Computed values

When the neutral H interstitial in In2Ga2PAs3 (R3m, rhombohedral) (32-atom supercell, referenced to the pure elements) is calculated with PBEsol+D3(BJ) (remark: doubtful: it includes the strain energy of another functional's geometry), the formation energy is 1.37 eV.